HISS gives interstitial H near the interface of SiO2 on 4H-SiC(11-20) (6.8 Å into the 4H-SiC from interface 1, bonded to 1 C + 1 Si at charge +1, bonded to 4 Si at charge -1) (remark: one site in one model; a metastable level in HSE06; its depth differs with its charge; the same calculation in HSE06 missed its lab check) a transition level above valence band of 4H-SiC (0/-1) of 1.53 eV.